{"formula": "wurtzite aluminium nitride", "case": "Na-on-Al substitution (Na_Al), charge +2, spin 1, about C3v symmetry, nucleus: Al with 4 N at 1.89 Å, 6.08 Å from the atom with the most spin", "xc": "DD-PBE0 on HSE06 geometries", "remark": "the ground state is unsure; may be spin-contaminated; the isotropic part lacks core polarization", "a_iso(²⁷Al) [MHz]": -5.01, "axial part b of the aluminum-27 hyperfine interaction (A∥ = A_iso + 2b) [MHz]": -0.13}